Computed values

Task: estimate the PBEsol result for a Ge-for-Al substitution (GeAl) (site 3 of 3) in ordered In0.5Ga0.125Al0.375P in Pm, monoclinic (1-in-6 replacement) (remark: doubtful: the moment doesn't fit the electron count, so bands are partly filled on this k-mesh).
Answer: net spin moment of the cell 0.666 μB and largest spin moment on one atom 0.105 μB

Task: estimate the BLYP result for a Hg-for-Cu substitution (HgCu) (4-fold site) in Cu3InO6 in C2/m, monoclinic (1-in-9 replacement) (remark: doubtful: the run may have ended in a false, metastable or unconverged electronic or spin state).
Answer: net spin moment of the cell 0.031 μB and largest spin moment on one atom 0.007 μB

Q: What does HLE16 give for a W-for-Al substitution (WAl) in 3R-cuprous aluminate (1-in-13 replacement)?
A: The net spin moment of the cell is 2.999 μB and the largest spin moment on one atom is 2.592 μB.

Q: What does LDA give for an I-for-Se substitution (ISe) in CeSeH in P63/mmc, hexagonal (1-in-8 replacement)?
A: The net spin moment of the cell is 8.459 μB and the largest spin moment on one atom is 0.937 μB.